Relaxed structures from a DFT study of SiI2 adsorbed on Si-terminated Mo3Si(110) precovered with 11.8 Si per nm²

They can include metastable forms and reference structures, such as a clean host or a free molecule. Learned potentials proposed many of the starting structures, and made any amorphous part.

A slab (I2Mo48Si41), relaxed in rev-vdW-DF2 with the first 32 atoms held:
91
Lattice="11.9807 0 0 -3.9936 11.2955 0 0 0 25" pbc="T T F"
Si 5.99 0 6
Si 9.984 1.412 6
Si 1.997 2.824 6
Si 5.99 4.236 6
Si -1.997 5.648 6
Si 1.997 7.06 6
Si 5.99 8.472 6
Si -1.997 9.884 6
Mo 0.499 0.706 6.865
Mo 3.494 0.706 6.865
Mo -0.499 3.53 6.865
Mo 8.486 3.53 6.865
Mo 4.493 6.354 6.865
Mo 7.488 6.354 6.865
Mo 0.499 9.178 6.865
Mo 3.494 9.178 6.865
Mo 7.987 0.706 7.729
Mo 5.99 2.118 7.729
Mo 3.994 3.53 7.729
Mo 1.997 4.942 7.729
Mo 0 6.354 7.729
Mo -1.997 7.766 7.729
Mo 7.987 9.178 7.729
Mo 5.99 10.589 7.729
Mo 1.498 2.118 8.594
Mo 10.483 2.118 8.594
Mo 6.489 4.942 8.594
Mo 9.485 4.942 8.594
Mo 2.496 7.766 8.594
Mo 5.491 7.766 8.594
Mo -1.498 10.589 8.594
Mo 1.498 10.589 8.594
Si 0.006 0.015 9.436
Si 3.992 1.404 9.445
Si 7.982 2.821 9.439
Si 0.002 4.222 9.427
Si 7.979 7.048 9.45
Si -0.002 8.469 9.435
Si 3.996 9.881 9.445
Si 4.003 5.662 9.458
Mo 9.44 0.67 10.325
Mo 6.544 0.755 10.34
Mo 5.457 3.474 10.306
Mo 2.539 3.569 10.304
Mo 1.462 6.324 10.303
Mo -1.461 6.395 10.329
Mo -2.529 9.117 10.309
Mo 6.527 9.213 10.3
Mo 9.97 3.526 11.121
Mo 7.97 4.92 11.124
Mo 2.002 9.183 11.133
Mo -0.016 10.57 11.105
Mo 2.002 0.695 11.153
Mo 0.005 2.111 11.18
Mo 5.99 6.346 11.16
Mo 4.01 7.786 11.181
Mo 0.389 4.832 12.077
Mo 3.49 5.066 12.129
Mo 7.596 10.662 12.089
Mo 4.447 1.995 12.158
Mo 7.559 2.271 12.227
Mo 8.507 7.597 12.17
Mo -0.402 7.885 12.172
Mo 4.406 10.527 12.223
Si 5.947 0.01 12.707
Si 9.925 1.346 12.741
Si 5.804 4.175 12.737
Si -1.948 5.63 12.731
Si 6.152 8.561 12.743
Si -2.095 9.779 12.743
Si 2.109 2.945 12.752
Si 1.917 6.964 12.75
Si 7.038 6.261 13.649
Si 3.043 0.593 13.656
Si 0.705 1.014 13.657
Si -0.486 3.109 13.701
Si 9.131 3.632 13.685
Si 4.689 6.662 13.658
Si 3.49 8.759 13.716
Si 1.145 9.265 13.656
Si 6.278 10.604 14.136
Si 7.682 0.709 14.251
Si -0.027 6.218 14.256
Si 5.708 2.002 14.371
Si 2.069 4.859 14.37
Si -2.079 7.582 14.365
Si 7.07 4.045 14.795
Si -0.859 9.675 14.852
Si 9.182 0.222 15.961
I 4.158 9.693 17.308
I 10.292 1.87 17.434

A slab (I2Mo48Si41), relaxed in rev-vdW-DF2 with the first 32 atoms held:
91
Lattice="11.9807 0 0 -3.9936 11.2955 0 0 0 25" pbc="T T F"
Si 5.99 0 6
Si 9.984 1.412 6
Si 1.997 2.824 6
Si 5.99 4.236 6
Si -1.997 5.648 6
Si 1.997 7.06 6
Si 5.99 8.472 6
Si -1.997 9.884 6
Mo 0.499 0.706 6.865
Mo 3.494 0.706 6.865
Mo -0.499 3.53 6.865
Mo 8.486 3.53 6.865
Mo 4.493 6.354 6.865
Mo 7.488 6.354 6.865
Mo 0.499 9.178 6.865
Mo 3.494 9.178 6.865
Mo 7.987 0.706 7.729
Mo 5.99 2.118 7.729
Mo 3.994 3.53 7.729
Mo 1.997 4.942 7.729
Mo 0 6.354 7.729
Mo -1.997 7.766 7.729
Mo 7.987 9.178 7.729
Mo 5.99 10.589 7.729
Mo 1.498 2.118 8.594
Mo 10.483 2.118 8.594
Mo 6.489 4.942 8.594
Mo 9.485 4.942 8.594
Mo 2.496 7.766 8.594
Mo 5.491 7.766 8.594
Mo -1.498 10.589 8.594
Mo 1.498 10.589 8.594
Si 7.98 2.82 9.433
Si 0.002 4.227 9.423
Si 3.997 5.648 9.438
Si 7.991 7.056 9.441
Si 3.997 9.875 9.434
Si 0.015 0.016 9.457
Si 3.99 1.403 9.471
Si -0.013 8.487 9.453
Mo 6.521 0.745 10.342
Mo 9.444 0.659 10.298
Mo 5.461 3.466 10.326
Mo 2.547 3.558 10.316
Mo 1.454 6.322 10.294
Mo -1.468 6.42 10.321
Mo -2.554 9.123 10.345
Mo 6.549 9.225 10.29
Mo 9.992 3.542 11.11
Mo 7.969 4.936 11.118
Mo 5.997 6.355 11.092
Mo 3.999 7.769 11.137
Mo 1.988 9.17 11.132
Mo 2.001 0.703 11.186
Mo 0.019 2.126 11.165
Mo -0.008 10.582 11.159
Mo 0.414 4.828 12.08
Mo 3.515 5.07 12.096
Mo 4.4 10.467 12.119
Mo 7.59 2.235 12.16
Mo 8.435 7.576 12.228
Mo -0.433 7.884 12.207
Mo 7.468 10.723 12.176
Mo 4.523 2.019 12.254
Si 9.913 1.389 12.696
Si 5.888 4.271 12.724
Si -1.95 5.648 12.694
Si 1.905 6.962 12.732
Si 6.097 8.542 12.656
Si 6.043 0.02 12.782
Si 2.14 2.955 12.788
Si -2.202 9.786 12.764
Si 9.061 3.689 13.638
Si 4.716 6.656 13.618
Si 3.045 0.615 13.68
Si 0.7 1.02 13.685
Si -0.54 3.144 13.684
Si 3.46 8.725 13.657
Si 1.126 9.292 13.66
Si 5.979 10.639 14.239
Si 7.958 0.653 14.285
Si 0.002 6.181 14.258
Si 6.039 2.16 14.37
Si 2.146 4.918 14.361
Si 7.029 7.017 14.398
Si -2.081 7.48 14.419
Si 7.074 4.397 14.754
Si -0.936 9.609 14.801
Si 6.434 8.891 15.784
I 4.445 8.414 17.222
I 8.212 9.898 17.244

A slab (I2Mo48Si41), relaxed in rev-vdW-DF2 with the first 32 atoms held:
91
Lattice="11.9807 0 0 -3.9936 11.2955 0 0 0 25" pbc="T T F"
Si 5.99 0 6
Si 9.984 1.412 6
Si 1.997 2.824 6
Si 5.99 4.236 6
Si -1.997 5.648 6
Si 1.997 7.06 6
Si 5.99 8.472 6
Si -1.997 9.884 6
Mo 0.499 0.706 6.865
Mo 3.494 0.706 6.865
Mo -0.499 3.53 6.865
Mo 8.486 3.53 6.865
Mo 4.493 6.354 6.865
Mo 7.488 6.354 6.865
Mo 0.499 9.178 6.865
Mo 3.494 9.178 6.865
Mo 7.987 0.706 7.729
Mo 5.99 2.118 7.729
Mo 3.994 3.53 7.729
Mo 1.997 4.942 7.729
Mo 0 6.354 7.729
Mo -1.997 7.766 7.729
Mo 7.987 9.178 7.729
Mo 5.99 10.589 7.729
Mo 1.498 2.118 8.594
Mo 10.483 2.118 8.594
Mo 6.489 4.942 8.594
Mo 9.485 4.942 8.594
Mo 2.496 7.766 8.594
Mo 5.491 7.766 8.594
Mo -1.498 10.589 8.594
Mo 1.498 10.589 8.594
Si 3.988 1.409 9.442
Si 7.974 2.822 9.443
Si 7.983 7.05 9.449
Si -0.003 8.457 9.434
Si 3.986 9.87 9.431
Si 0.012 0.021 9.455
Si 0.012 4.226 9.456
Si 3.996 5.655 9.46
Mo 9.451 0.669 10.284
Mo 6.523 0.76 10.334
Mo 5.437 3.489 10.324
Mo 2.551 3.581 10.313
Mo 1.476 6.285 10.332
Mo -1.438 6.391 10.339
Mo -2.537 9.126 10.301
Mo 6.538 9.221 10.296
Mo 2 0.705 11.143
Mo 9.976 3.545 11.102
Mo 7.963 4.932 11.114
Mo 1.976 9.163 11.13
Mo -0.02 10.576 11.093
Mo 0.004 2.144 11.184
Mo 5.966 6.338 11.155
Mo 3.996 7.754 11.162
Mo 4.392 10.494 12.063
Mo 7.498 10.712 12.135
Mo 4.53 1.907 12.186
Mo 7.617 2.255 12.178
Mo 0.384 4.859 12.213
Mo 8.459 7.647 12.159
Mo -0.43 7.93 12.162
Mo 3.54 5.007 12.35
Si 9.927 1.315 12.719
Si 2.114 2.904 12.69
Si 5.866 4.121 12.744
Si 9.961 5.662 12.73
Si 1.917 6.931 12.739
Si 6.113 8.59 12.733
Si -2.133 9.846 12.722
Si 2.044 11.239 12.728
Si 7.055 6.239 13.645
Si 3.039 0.682 13.744
Si 0.693 0.979 13.669
Si 9.236 3.577 13.686
Si 4.74 6.705 13.738
Si 3.563 8.763 13.666
Si 1.191 9.18 13.708
Si -0.404 3.078 13.9
Si 7.963 0.57 14.238
Si -0.271 6.421 14.262
Si 5.927 1.913 14.357
Si -2.235 7.743 14.356
Si 6.054 10.501 14.37
Si 7.165 3.968 14.781
Si 2.876 4.702 14.797
Si -0.85 9.746 14.824
Si 0.599 4.615 15.406
I 3.336 2.559 16.352
I 3.854 6.314 16.67

A slab (I2Mo48Si41), relaxed in rev-vdW-DF2 with the first 32 atoms held:
91
Lattice="11.9807 0 0 -3.9936 11.2955 0 0 0 25" pbc="T T F"
Si 5.99 0 6
Si 9.984 1.412 6
Si 1.997 2.824 6
Si 5.99 4.236 6
Si -1.997 5.648 6
Si 1.997 7.06 6
Si 5.99 8.472 6
Si -1.997 9.884 6
Mo 0.499 0.706 6.865
Mo 3.494 0.706 6.865
Mo -0.499 3.53 6.865
Mo 8.486 3.53 6.865
Mo 4.493 6.354 6.865
Mo 7.488 6.354 6.865
Mo 0.499 9.178 6.865
Mo 3.494 9.178 6.865
Mo 7.987 0.706 7.729
Mo 5.99 2.118 7.729
Mo 3.994 3.53 7.729
Mo 1.997 4.942 7.729
Mo 0 6.354 7.729
Mo -1.997 7.766 7.729
Mo 7.987 9.178 7.729
Mo 5.99 10.589 7.729
Mo 1.498 2.118 8.594
Mo 10.483 2.118 8.594
Mo 6.489 4.942 8.594
Mo 9.485 4.942 8.594
Mo 2.496 7.766 8.594
Mo 5.491 7.766 8.594
Mo -1.498 10.589 8.594
Mo 1.498 10.589 8.594
Si 0 4.22 9.429
Si -0.013 8.472 9.426
Si 3.993 9.875 9.43
Si 0.011 0.009 9.455
Si 3.987 1.401 9.453
Si 7.983 2.83 9.453
Si 4.004 5.661 9.46
Si 7.974 7.049 9.457
Mo 9.449 0.669 10.303
Mo 6.518 0.769 10.322
Mo 5.457 3.485 10.305
Mo 2.543 3.565 10.31
Mo 1.459 6.313 10.292
Mo -1.484 6.388 10.319
Mo -2.543 9.108 10.31
Mo 6.537 9.207 10.314
Mo 9.978 3.53 11.14
Mo 7.984 4.935 11.139
Mo 2.003 9.159 11.114
Mo 0.002 10.567 11.122
Mo 2.004 0.693 11.158
Mo 0.012 2.115 11.178
Mo 5.998 6.355 11.181
Mo 4.011 7.768 11.17
Mo 0.385 4.844 12.067
Mo 3.488 5.069 12.133
Mo -0.407 7.882 12.1
Mo 4.409 10.48 12.081
Mo 7.535 10.691 12.11
Mo 4.476 1.983 12.178
Mo 7.58 2.255 12.178
Mo 8.488 7.633 12.217
Si 5.816 4.176 12.727
Si 1.908 6.979 12.741
Si -2.064 9.795 12.707
Si 2.062 11.292 12.697
Si 9.911 1.308 12.751
Si 2.122 2.95 12.766
Si -1.955 5.684 12.78
Si 6.123 8.6 12.787
Si 3.042 0.618 13.644
Si 0.889 9.393 13.642
Si 0.682 1.016 13.662
Si -0.483 3.128 13.682
Si 9.124 3.641 13.682
Si 7.013 6.278 13.703
Si 4.661 6.719 13.656
Si 3.31 8.834 13.659
Si -0.004 6.298 14.226
Si 7.994 0.529 14.286
Si 6.143 10.573 14.349
Si 5.798 1.787 14.38
Si 2.056 4.928 14.362
Si -1.912 7.839 14.377
Si 7.026 3.895 14.758
Si -0.669 10.151 15.266
Si 4.712 0.588 16.203
I 3.334 2.394 17.248
I 2.407 10.985 17.802

A slab (I2Mo48Si41), relaxed in rev-vdW-DF2 with the first 32 atoms held:
91
Lattice="11.9807 0 0 -3.9936 11.2955 0 0 0 25" pbc="T T F"
Si 5.99 0 6
Si 9.984 1.412 6
Si 1.997 2.824 6
Si 5.99 4.236 6
Si -1.997 5.648 6
Si 1.997 7.06 6
Si 5.99 8.472 6
Si -1.997 9.884 6
Mo 0.499 0.706 6.865
Mo 3.494 0.706 6.865
Mo -0.499 3.53 6.865
Mo 8.486 3.53 6.865
Mo 4.493 6.354 6.865
Mo 7.488 6.354 6.865
Mo 0.499 9.178 6.865
Mo 3.494 9.178 6.865
Mo 7.987 0.706 7.729
Mo 5.99 2.118 7.729
Mo 3.994 3.53 7.729
Mo 1.997 4.942 7.729
Mo 0 6.354 7.729
Mo -1.997 7.766 7.729
Mo 7.987 9.178 7.729
Mo 5.99 10.589 7.729
Mo 1.498 2.118 8.594
Mo 10.483 2.118 8.594
Mo 6.489 4.942 8.594
Mo 9.485 4.942 8.594
Mo 2.496 7.766 8.594
Mo 5.491 7.766 8.594
Mo -1.498 10.589 8.594
Mo 1.498 10.589 8.594
Si 7.975 2.829 9.428
Si 0.001 4.227 9.428
Si -0.006 8.47 9.445
Si 4 9.871 9.424
Si 0.006 0.007 9.458
Si 3.985 1.407 9.456
Si 4.001 5.654 9.458
Si 7.97 7.04 9.463
Mo 6.514 0.739 10.31
Mo 9.452 0.659 10.295
Mo 5.445 3.471 10.322
Mo 2.547 3.568 10.314
Mo 1.458 6.32 10.304
Mo -1.466 6.408 10.33
Mo -2.529 9.134 10.303
Mo 6.535 9.206 10.32
Mo 9.979 3.508 11.108
Mo 3.993 7.769 11.14
Mo 1.99 9.182 11.122
Mo -0.009 10.58 11.125
Mo 2 0.701 11.169
Mo 0.017 2.116 11.168
Mo 7.972 4.912 11.154
Mo 5.962 6.34 11.182
Mo 7.577 2.224 12.102
Mo 0.38 4.836 12.073
Mo 4.39 10.48 12.075
Mo 7.488 10.696 12.148
Mo 4.503 1.986 12.22
Mo 3.505 5.068 12.164
Mo 8.522 7.644 12.154
Mo -0.401 7.901 12.195
Si 6.036 0.005 12.741
Si 9.896 1.328 12.736
Si -1.959 5.63 12.722
Si 1.924 6.968 12.743
Si -2.153 9.826 12.742
Si 2.118 2.951 12.767
Si 5.869 4.154 12.783
Si 6.113 8.553 12.783
Si 7.152 6.226 13.56
Si 3.022 0.64 13.679
Si 0.669 1.067 13.651
Si -0.673 3.166 13.658
Si 8.886 3.722 13.662
Si 3.568 8.757 13.687
Si 1.197 9.269 13.668
Si 4.682 6.63 13.765
Si 7.971 0.638 14.223
Si 6.022 2.085 14.342
Si -0.033 6.199 14.26
Si 2.04 4.859 14.359
Si -2.075 7.563 14.375
Si 6.053 10.607 14.365
Si -0.864 9.645 14.775
Si 6.891 4.27 15.04
Si 5.428 5.883 15.957
I 6.732 7.773 16.954
I 3.743 5.158 17.665
